{"formula": "HgCd3S4", "sg": "#160", "xc": "r²SCAN", "median energy of the optical transitions [eV]": 5.603}
{"formula": "Cu2InLuTe4", "sg": "#10", "xc": "r²SCAN", "median energy of the optical transitions [eV]": 3.182}
{"formula": "Ca2MgMoO6", "sg": "C2/m", "xc": "r²SCAN", "median energy of the optical transitions [eV]": 7.564}
{"formula": "La7YO12", "sg": "Pm", "xc": "PBEsol", "median energy of the optical transitions [eV]": 7.969}
{"formula": "cubic PbZrO3", "sg": "Pm-3m", "xc": "r2SCAN+rVV10", "median energy of the optical transitions [eV]": 6.253}
{"formula": "Ag2HfWO6", "sg": "R3", "xc": "r²SCAN", "remark": "doubtful: two programs disagree under PBEsol", "median energy of the optical transitions [eV]": 6.548}
{"formula": "WTeO6", "sg": "#147", "xc": "GW (G₀W₀@PBE)", "median energy of the optical transitions [eV]": 6.184}
{"formula": "CdNa2Br4", "sg": "#65", "xc": "rSCAN", "median energy of the optical transitions [eV]": 8.785}
{"formula": "Rb2GeBr3Cl2I", "sg": "#1", "case": "Cm atomic arrangement with 40% mixed pairs", "xc": "r²SCAN", "median energy of the optical transitions [eV]": 7.864}
{"formula": "Ge3Si3C2", "sg": "#25", "xc": "TASK", "median energy of the optical transitions [eV]": 5.178}
{"formula": "Cu2SO3", "sg": "#14", "case": "+1.6% (010) biaxial strain", "xc": "mBJ", "median energy of the optical transitions [eV]": 7.473}
{"formula": "CP2OSe2", "sg": "#19", "xc": "r2SCAN+D3(BJ)", "median energy of the optical transitions [eV]": 3.614}
{"formula": "CS2", "sg": "#64", "case": "-0.8% (001) biaxial strain", "xc": "rVV10", "median energy of the optical transitions [eV]": 3.864}
{"formula": "Al2Ga2P3As", "sg": "P3m1", "xc": "r²SCAN", "median energy of the optical transitions [eV]": 4.967}
{"formula": "SbSBr", "sg": "P3m1", "xc": "r2SCAN+D3(BJ)", "median energy of the optical transitions [eV]": 4.140}
{"formula": "Li4BaSb2", "sg": "#166", "case": "+4.5% shear deformation between [0001] and [11-20]", "xc": "r²SCAN", "median energy of the optical transitions [eV]": 3.701, "energy relative to the unstrained cell [meV/atom]": 2.966, "shear stress [GPa]": 0.868}
{"formula": "SnTl2H5F", "sg": "#107", "xc": "PBEsol", "median energy of the optical transitions [eV]": 4.901}
{"formula": "ZnPb2F6", "sg": "#139", "case": "fixed Ba2ZnF6 cell", "xc": "PBEsol", "median energy of the optical transitions [eV]": 7.451}
{"formula": "VTaNa2S4", "sg": "#189", "xc": "r²SCAN", "remark": "doubtful: two programs disagree under PBEsol", "median energy of the optical transitions [eV]": 2.748}
{"formula": "CdBa3O4", "sg": "#38", "xc": "PBEsol", "median energy of the optical transitions [eV]": 6.169}
{"formula": "PbTe", "sg": "P63/mmc", "case": "-2% uniaxial strain along [0001]", "xc": "r²SCAN", "median energy of the optical transitions [eV]": 2.669, "energy relative to the unstrained cell [meV/atom]": 2.197, "uniaxial stress, positive in tension [GPa]": -0.982}
{"formula": "delafossite AlAgO2", "sg": "#166", "case": "uniaxial [11-20] strain of +1.5%", "xc": "r²SCAN", "median energy of the optical transitions [eV]": 5.380, "energy relative to the unstrained cell [meV/atom]": 2.052, "uniaxial stress, positive in tension [GPa]": 4.131}
{"formula": "PbSnMgTe3", "sg": "C2/c", "case": "C2 order with 71% unlike pairs", "xc": "PBEsol", "remark": "doubtful: a label or description may not fit the structure that was computed", "median energy of the optical transitions [eV]": 1.962, "energy relative to the Imm2 order [meV/atom]": -2.493}
{"formula": "Ga4PAsSb2", "sg": "#38", "xc": "TM", "remark": "doubtful: the cell isn't fully relaxed", "median energy of the optical transitions [eV]": 3.509}